With r2SCAN meta-GGA, we obtain for YCuGe₃ (P2/m, #10) a nearest neighbours (Cu–Ge) of 2.33 Å and a nearest neighbours (Y–Ge) of 3.05 Å.

With r2SCAN meta-GGA, we obtain for Ba₄RhIr₂O₁₀ (Cmc2₁, #36) an electron mass (along c) of 2.3 m_e and an electron mass (along a) of 5.9 m_e.

With r2SCAN meta-GGA, we obtain for LaZrNi8B2 (P6/mmm) a mean Bader charge (La) of 1.39 e, a mean Bader charge (Zr) of 1.72 e, a mean Bader charge (Ni) of -0.31 e and a mean Bader charge (B) of -0.30 e.

With r2SCAN+rVV10 shifted to the HSE06 gap, we obtain for Eu(NO₃)₃ (P2₁/c, #14) a refractive index at long wavelengths of 1.73, an electronic permittivity of 2.98, a refractive index at 589 nm of 1.79, a birefringence at long wavelengths of 0.168, a birefringence at 589 nm of 0.203 and a Abbe number of 10.

Calculations on RbLiNpO3 (Cmcm) with r2SCAN+U yield an electrons per atom (filled shells, Rb 4p) of 5.9, a band centre from the valence band top (filled shells, Rb 4p) of -11.31 eV, an electrons per atom (filled shells, Np 6d) of 1.5, a band centre from the valence band top (filled shells, Np 6d) of -3.96 eV, an electrons per atom (filled shells, Np 5f) of 3.8 and a band centre from the valence band top (filled shells, Np 5f) of -1.15 eV.

Calculations on ordered LaGe₁.₅Si₀.₅ (Pmm2, #25) with r2SCAN meta-GGA yield an electrons per atom (filled shells, Ge 4p) of 2.7, a band centre from the Fermi level (filled shells, Ge 4p) of -3.31 eV, an electrons per atom (filled shells, Si 3p) of 2.7 and a band centre from the Fermi level (filled shells, Si 3p) of -3.55 eV.

Calculations on La₂Pt₃ZnGa₄ (P-4m2, #115) with r2SCAN meta-GGA yield an interband ε2 (3 eV) of 7.3 and an interband ε2 (5 eV) of 8.2.

Calculations on La₈ZnGa₂ (C2/m, #12) with r2SCAN meta-GGA yield a mean Bader charge (La) of 0.65 e, a mean Bader charge (Zn) of -1.64 e and a mean Bader charge (Ga) of -1.78 e.

With r2SCAN meta-GGA, we obtain for CaAuF5 (P-1) a volume of 17 Å³ per atom.

With r2SCAN+rVV10, we obtain for C₁₂H₁₆CoN₆O₂S₂ (P-1, #2) an energy of formation of -0.2 eV per atom.

With r2SCAN+U shifted to the HSE06 gap, we obtain for MgV2O2(PO4)2 (P1) a computed onset above band gap of 0.14 eV, an onset of direct absorption at 10 per μm of 4.45 eV, a direct absorption at 589 nm of 0.00 per μm and an efficiency of an ideal solar cell 0.5 μm thick by direct absorption of 8.9 %.

With HSE06 hybrid DFT, we obtain for Sr₂Sn (Pnma, #62) a computed least direct gap of 0.59 eV, a computed band gap with spin-orbit coupling of 0.56 eV and a computed least direct gap with spin-orbit coupling of 0.56 eV.